Simulation summary

| compound | symmetry | system | functional | remark | result |
|---|---|---|---|---|---|
| Zr2ZnAl | - | film, in (010) orientation,, slab thickness of about 8 Å, surface indexed in the ordered cell | optB88-vdW | - | work function 2.97 eV |
| YbPd2Si (010) | Pnma | 10.3 Å thick film | optPBE-vdW | - | density of states within about 0.2 eV of the Fermi level 0.506 states/eV per atom |
| pyrochlore Ca2Sb2O7 | - | substitutional phosphorus impurity at the antimony site (PSb), 1 in every 8 substituted | DFT-r2SCAN | - | lattice constant a 10.22 Å; mean distance from the doped site to its 6 nearest neighbours 1.754 Å; change in volume per atom -3.475 % |
| TiMn2O6 | P-31m | - | DFT (LDA) | not the ground state | largest spin moment on one atom 2.792 μB |
| NiNbO4 | I4_1md | neutral oxygen vacancy (VO) (next to 1 Nb and 2 Ni), 36-atom simulation cell | DFT-HSE06 | - | net spin moment of the cell 8 μB |
| orthorhombic AgGaSe2 | - | - | DFT-r2SCAN | - | hole mass (harmonic mean over directions) 0.279 m_e |
| Rb2MgIBr3 | C2/m | - | PET-OMAD-S (machine-learned potential) | - | volume 36.6 Å³ per atom |
| RuNi5 (010) | Pmmn | 11.2 Å thick film | DFT-HSE06 | doubtful: it includes the strain energy of another functional's geometry | surface energy 1.78 J/m² |
| CoPtSi | F-43m | - | DFT-PBEsol | - | lowest optical phonon at the zone centre (negative if imaginary) 232.4 cm⁻¹ |
| CaZn2Sn2 | P4/nmm | neutral Zn-on-Sn antisite (4-fold site), 30-atom cell, from the pure elements | DFT-r2SCAN | doubtful | formation energy -0.24 eV |
| Ag3Al | C2/m | substitutional cadmium impurity at the aluminum site (CdAl), 1 in every 8 substituted | SevenNet-l3i5 (machine-learned potential) | - | substitution energy -0.02 eV |
| LaYAuZn | F-43m | neutral Au-on-Zn antisite, 32-atom cell | optPBE-vdW | - | density of states within about 0.4 eV of the Fermi level 0.926 states/eV per atom |